Computed values

Formula, Case, Theory, Remark, Result
the reaction cyclo[CH(SiCl2)CHCHCHCH]* → (Cp)* + SiCl2* on Si-terminated TaSi2(10-12), -, r2SCAN+rVV10//rev-vdW-DF2, the same calculation in rev-vdW-DF2 missed its lab check; no saddle was found on the path, "maximum energy along the proposed reaction path, relative to the adsorbed reactant 0.99 eV"
the reaction (Cp)* → cyclo[CCHCHCHCH]* + H* on Si-terminated PtSi(011) (axes b < a < c), -, r2SCAN+rVV10//rev-vdW-DF2, "the same calculation in rev-vdW-DF2 missed its lab check; no saddle, as the path falls straight to the products", "maximum energy along the proposed reaction path, relative to the adsorbed reactant 1.47 eV"
the reaction MoO(CH2CHCH2)* → MoO* + CH2CHCH2* on Mo(110), -, rev-vdW-DF2, "this method missed its lab check; no saddle, as the path falls straight to the products", "maximum energy along the proposed reaction path, relative to the adsorbed reactant 1.17 eV"
the reaction SiHI2* → SiHI* + I* on Ni-terminated δ-Ni2Si(100) (axes b < a < c), -, rev-vdW-DF2, this method missed its lab check; no saddle was found on the path; further bonds break past the saddle, "maximum energy along the proposed reaction path, relative to the adsorbed reactant 0.00 eV"
fragmentation of adsorbed SiIOH into OH and SiI adspecies on Si-terminated t-MoSi2(112), -, optB88-vdW//rev-vdW-DF2, "the same calculation in rev-vdW-DF2 missed its lab check; no saddle, as the path falls straight to the products; further bonds break past the saddle", "maximum energy along the proposed reaction path, relative to the adsorbed reactant 0.20 eV"
elementary step Ir(C2H4)* → Ir* + C2H4* on the Al/Ir-terminated IrAl(110) slab, -, r2SCAN+rVV10//rev-vdW-DF2, the same calculation in rev-vdW-DF2 missed its lab check; no saddle was found on the path, "maximum energy along the proposed reaction path, relative to the adsorbed reactant 1.14 eV"
"SiFI3* -> SiFI2* + I* on IrSi(011) with Si termination, in the b < a < c setting", -, r2SCAN+rVV10//rev-vdW-DF2, "the same calculation in rev-vdW-DF2 missed its lab check; no saddle, as the path falls straight to the products; the top lies below the separated reactants or products", "maximum energy along the proposed reaction path, relative to the adsorbed reactant -0.04 eV; barrier along the proposed path, relative to the gas-phase reactant -0.94 eV"
reaction Al(EtCp)Cl* → AlCl* + (EtCp)* on Al-terminated RuAl(100), -, optB88-vdW//rev-vdW-DF2, "the same calculation in rev-vdW-DF2 missed its lab check; no saddle, and the path may rise further", "maximum energy along the proposed reaction path, relative to the adsorbed reactant 0.30 eV"
reaction Ru(Me-amd)2(CO)2* → Ru(CH3NC(CH3)NCH2)(Me-amd)(CO)2* + H* on Ru/Si-terminated CsCl-type RuSi(110), "Me-amd: N,N'-dimethylacetamidinate", r2SCAN+rVV10//rev-vdW-DF2, "the same calculation in rev-vdW-DF2 missed its lab check; no saddle, and the path may rise further", "maximum energy along the proposed reaction path, relative to the adsorbed reactant 0.66 eV; barrier along the proposed path, relative to the gas-phase reactant -0.50 eV"
the reaction TaH2* → TaH* + H* on N-terminated ε-TaN(10-11), -, optB88-vdW//rev-vdW-DF2, "the same calculation in rev-vdW-DF2 missed its lab check; no saddle, as the path falls straight to the products", "maximum energy along the proposed reaction path, relative to the adsorbed reactant 0.44 eV"
the reaction AlH(N(CH3)2)2* → Al(N(CH3)2)2* + H* on Al-terminated Al3Ta(110), -, rev-vdW-DF2, this method missed its lab check; no saddle was found on the path; the top lies below the separated reactants or products, "maximum energy along the proposed reaction path, relative to the adsorbed reactant 0.72 eV; barrier along the proposed path, relative to the gas-phase reactant -2.31 eV"
the reaction Ru(CH3C(O)CHC(CH2)O)(acac)(CO)2* → Ru(acac)(CO)2* + CH3C(O)CHC(CH2)O* on Ru(0001), acac: acetylacetonate, rev-vdW-DF2, "this method missed its lab check; no saddle, as the path falls straight to the products", "maximum energy along the proposed reaction path, relative to the adsorbed reactant 0.39 eV"
the reaction Rh(acac)3* → Rh(acac)2* + acac* on Rh(111) precovered with 7.6 H per nm², "1.57 nm² cell, acac: acetylacetonate", r2SCAN+rVV10//rev-vdW-DF2, "the same calculation in rev-vdW-DF2 missed its lab check on clean surfaces' barriers; the energy of spin polarization is rev-vdW-DF2's; no saddle, and the path may rise further; the slab's lower magnetic state isn't used", "maximum energy along the proposed reaction path, relative to the adsorbed reactant 1.47 eV"
the reaction Al(CH3)3* → Al(CH3)2* + CH3* on Al/Ni-terminated NiAl(110) precovered with 8.5 CO per nm², 0.94 nm² cell, optB88-vdW//rev-vdW-DF2, "the same calculation in rev-vdW-DF2 missed its lab check on clean surfaces' barriers; it may split as it lands; the barrier may be far too high, as the top wasn't joined to the reactant; no saddle, as the path falls straight to the products", "maximum energy along the proposed reaction path, relative to the adsorbed reactant 0.25 eV"
reaction Al(C2H5)2(Cp)* → Al(C2H5)2* + (Cp)* on Al/Co-terminated CoAl(110), -, optB88-vdW//rev-vdW-DF2, the same calculation in rev-vdW-DF2 missed its lab check; the program warned about an electronic state; no saddle was found on the path, "maximum energy along the proposed reaction path, relative to the adsorbed reactant 0.40 eV; barrier along the proposed path, relative to the gas-phase reactant -2.40 eV"
conversion of adsorbed MoO2(NH2)Cl to adsorbed MoO2(HCl)(NH) on Mo/N-terminated β-Mo2N(001), -, optB88-vdW//rev-vdW-DF2, "the same calculation in rev-vdW-DF2 missed its lab check; the program warned about an electronic state; probably too high; no saddle, and the path may rise further; the top lies below the separated reactants or products", "maximum energy along the proposed reaction path, relative to the adsorbed reactant 2.68 eV"
C6* (chain) → CCCCC* + C* on Si-terminated NiSi2(111), chain-C6: a chain of bare carbon atoms, RPBE//rev-vdW-DF2, "the surface itself rearranges; no saddle, and the path may rise further", "maximum energy along the proposed reaction path, relative to the adsorbed reactant 1.60 eV"
reaction Ti(N(CH3)2)3(Cp)* → Ti(cyclo[CCHCHCHCH])(N(CH3)2)3* + H* on Si-terminated C54-TiSi2(111), -, optB88-vdW//rev-vdW-DF2, "the same calculation in rev-vdW-DF2 missed its lab check; the surface itself rearranges; no saddle, as the path falls straight to the products", "maximum energy along the proposed reaction path, relative to the adsorbed reactant 1.14 eV; barrier along the proposed path, relative to the gas-phase reactant -0.24 eV"
the reaction AlH3(N(CH3)3)* → AlH3* + N(CH3)3* on Al-terminated θ-CuAl2(001) precovered with 8.2 Cl per nm², 1.46 nm² cell, optB88-vdW//rev-vdW-DF2, "the same calculation in rev-vdW-DF2 missed its lab check on clean surfaces' barriers; the surface itself rearranges; no saddle, and the path may rise further", "maximum energy along the proposed reaction path, relative to the adsorbed reactant 1.52 eV"
reaction Ti(CH2)(CH3)Cp2* → Ti(CH3)Cp2* + CH2* on Al-terminated Al3Ti(110), -, rev-vdW-DF2, this method missed its lab check; no saddle was found on the path, "maximum energy along the proposed reaction path, relative to the adsorbed reactant 0.63 eV"
dissociation of adsorbed SiH3F into adsorbed SiH2F and H on the Ni/Si-terminated NiSi(111) surface, -, RPBE//rev-vdW-DF2, "no saddle was found on the path; the reactant is unbound in this method, so this means little", "maximum energy along the proposed reaction path, relative to the adsorbed reactant 0.21 eV"
dissociation of adsorbed SiHI3 into adsorbed SiI3 and H on Cu(111), -, r2SCAN+rVV10//rev-vdW-DF2, the same calculation in rev-vdW-DF2 missed its lab check; it probably has a faster way to split; no saddle was found on the path; further bonds break past the saddle, "maximum energy along the proposed reaction path, relative to the adsorbed reactant 0.25 eV; barrier along the proposed path, relative to the gas-phase reactant -0.90 eV"
dissociation of adsorbed Co(CO)(NO) into adsorbed Co(NO) and CO on the Si-terminated CoSi2(111) surface, -, RPBE//rev-vdW-DF2, "no saddle, as the path falls straight to the products", "maximum energy along the proposed reaction path, relative to the adsorbed reactant 0.39 eV"
the reaction Mo(CO)4* → Mo(CO)3* + CO* on Si-terminated Mo3Si(110), -, rev-vdW-DF2, "this method missed its lab check; no saddle, as the path falls straight to the products", "maximum energy along the proposed reaction path, relative to the adsorbed reactant 0.33 eV"